Simulation summary

compound, space group, case, method, remark, result
Rb2SBr4, "I4/mmm, No. 139", applied [100]–[001] shear of +3%, DFT (PBEsol), doubtful: two programs disagree under PBEsol, hole mass (harmonic mean over directions) 5.038 m_e
sodium bismuth titanium oxide NaBiTi2O6, "R3, No. 146", -, PBEsol+U, -, hole mass (harmonic mean over directions) 2.104 m_e
Bi6O8S, "R-3, No. 148", -, DFT (PBEsol), doubtful, hole mass (harmonic mean over directions) 1.760 m_e
CuYS2, P-4m2, -, DFT (PBEsol), -, hole mass (harmonic mean over directions) 1.464 m_e; median energy of the optical transitions 4.160 eV
CCl4, "Cmc21, No. 36", -, HSE06+D3, doubtful, hole mass (harmonic mean over directions) 3.342 m_e
lanthanum yttrium lutetium oxide La3Y2LuO9, "P3m1, No. 156", "(10-10) biaxial strain, ε = -2.25%", r2SCAN meta-GGA, doubtful, hole mass (harmonic mean over directions) 3.889 m_e
calcium titanium fluoride CaTiF6, "Fm-3m, No. 225", "(001) biaxial strain, ε = +2%", HSE06 hybrid DFT, doubtful, hole mass (harmonic mean over directions) 5.239 m_e
Cs2Rb2AuBr2Cl, P2/m, -, DFT (PBEsol), doubtful, hole mass (harmonic mean over directions) 1.442 m_e
scandium indium aluminum nitride Sc3In2Al2N7, "R3m, No. 160", -, DFT (PBEsol), -, hole mass (harmonic mean over directions) 0.618 m_e
C11H7N, "P21, No. 4", -, r2SCAN+D3(BJ), -, hole mass (harmonic mean over directions) 2.763 m_e
strontium gold oxide SrAuO2, "C2/m, No. 12", "ε_[010] = -1.5%, uniaxial", r2SCAN meta-GGA, doubtful, hole mass (harmonic mean over directions) 1.427 m_e
Ca2NCl, R-3m, -, AM05, doubtful, hole mass (harmonic mean over directions) 2.398 m_e